Cd$_2$Zn$_4$S$_3$Se$_3$ [P3m1] was studied in r²SCAN+SOC, where its computed E$_g$ (direct) equals 1.082 eV.
Within r2SCAN meta-GGA, Zn$_3$MoO$_6$ [R3] (+1% biaxial strain parallel to (0001)) is found to have a computed E$_g$ (direct) of 2.129 eV.
monoclinic Cd<sub>2</sub>MgAsClI<sub>2</sub> [Pm] was studied in DD-r²SCANH+SOC, where its computed E$_g$ (direct) equals 2.573 eV.
Within HSE06 hybrid DFT, FrYSe$_2$ [R$\bar{3}$m] (-0.8% uniaxial strain parallel to [11$\bar{2}$0]) is found to have a computed E$_g$ (direct) of 2.962 eV, an energy relative to the unstrained structure of 0.369 meV per atom and a σ (uniaxial, tension positive) of -0.437 GPa.
Within RS-DDH, HgPbCl6 [R-3] (on the lattice of HgSnCl6) is found to have a computed E$_g$ (direct) of 2.027 eV.
Within HSE06 hybrid DFT, orthorhombic CsPbBr$_3$ is found to have a computed E$_g$ (direct) of 3.850 eV.
Within HSE06 hybrid DFT, PtCuPSe$_2$ [Cmc2$_1$] (remark: doubtful) is found to have a computed E$_g$ (direct) of 0.977 eV.
Within MS1, Mg2CdZn3O6 [P3m1] (+1.6% biaxial strain in the (10-10) plane, other dimensions held) is found to have a computed E$_g$ (direct) of 1.497 eV.
NaZnSO4F [C2/c] was studied in GW (G₀W₀@r²SCAN), where its computed E$_g$ (direct) equals 7.926 eV.
Within HISS, Zn$_2$Cd$_2$Se$_2$TeS [P1] is found to have a computed E$_g$ (direct) of 2.251 eV and a direction-averaged hole mass m$_h$ (harmonic mean) of 0.309 m_0.
Within HSE06 hybrid DFT, Cd$_3$Hg$_5$S$_6$Se$_2$ [P3m1] is found to have a computed E$_g$ (direct) of 0.445 eV and a direction-averaged hole mass m$_h$ (harmonic mean) of 0.220 m_0.
Ge3SiO8 [Cmmm] was studied in HSE06 hybrid DFT, where its computed E$_g$ (direct) equals 4.471 eV.